Calculated properties

Formula; Space group; System; Functional; Work function [eV]
MgZr₂ intermetallic; R3̄m; (101̄4)-oriented surface; r2SCAN+rVV10; 3.86
Pd₃Ge₂ (palladium germanide); Cmcm; (100)-oriented surface; RPBE; 4.45